Computed values

Calculations on Si2S3O (space group C2, #5) (+3% equibiaxial strain in (010)) with HSE12s yield a wavenumber of the lowest-lying optical phonon at the Brillouin zone centre (negative if imaginary) of 96.52 1/cm.

Calculations on AgAlO2 (space group P63/mmc) (+1.5% uniaxial strain along [1-100]) with DFT-PBEsol yield a wavenumber of the lowest-lying optical phonon at the Brillouin zone centre (negative if imaginary) of 50.86 1/cm, a mean phonon thermal conductivity κph at a temperature of 300 K of 37.71 W/(m K), a lattice thermal conductivity κ⊥ (normal to c) at room temperature of 40.27 W/(m K), a c-axis κ_lat at room temperature of 32.59 W/(m K) and an isotopically pure lattice thermal conductivity κ_pure at room temperature, averaged over x, y and z of 38.19 W/(m K).

With DFT (r2SCAN), we obtain for Hf2ZrGa3 (space group Cmmm, #65) a wavenumber of the lowest-lying optical phonon at the Brillouin zone centre (negative if imaginary) of 112.7 1/cm.

Calculations on Mg6SSe2Te3 (space group Pm, #6) with DFT (r2SCAN) yield a wavenumber of the lowest-lying optical phonon at the Brillouin zone centre (negative if imaginary) of 41.31 1/cm.

Calculations on BaErB2O6 (space group R-3, #148) with SevenNet-0 (machine-learned potential) yield a wavenumber of the lowest-lying optical phonon at the Brillouin zone centre (negative if imaginary) of 55.84 1/cm.

Calculations on W2Si3C5 (space group R3m, #160) with DFT (r2SCAN) yield a wavenumber of the lowest-lying optical phonon at the Brillouin zone centre (negative if imaginary) of 65.31 1/cm.

Calculations on NbNi4Ga (space group C2/m, #12) (-2% equibiaxial strain in (010)) with DFT-PBEsol yield a wavenumber of the lowest-lying optical phonon at the Brillouin zone centre (negative if imaginary) of 128.8 1/cm.

With DFT-PBEsol, we obtain for Ca3Hg2Ga (space group P4/mmm, #123) a wavenumber of the lowest-lying optical phonon at the Brillouin zone centre (negative if imaginary) of 48.33 1/cm.

With DFT-PBEsol, we obtain for GaAlN2 (space group C2/m, #12) a wavenumber of the lowest-lying optical phonon at the Brillouin zone centre (negative if imaginary) of -253.5 1/cm.

Calculations on Hg4Se3Te (space group Pmm2) with PET-OMat-S (machine-learned potential) yield a wavenumber of the lowest-lying optical phonon at the Brillouin zone centre (negative if imaginary) of 19.77 1/cm.

Calculations on LaSnSbO6 (space group P312, #149) with DFT (r2SCAN) yield a wavenumber of the lowest-lying optical phonon at the Brillouin zone centre (negative if imaginary) of 123.1 1/cm.

Calculations on Ca3SeTe2 (space group P-3m1, #164) with MACE-MPA-0 (machine-learned potential) yield a wavenumber of the lowest-lying optical phonon at the Brillouin zone centre (negative if imaginary) of 67.29 1/cm.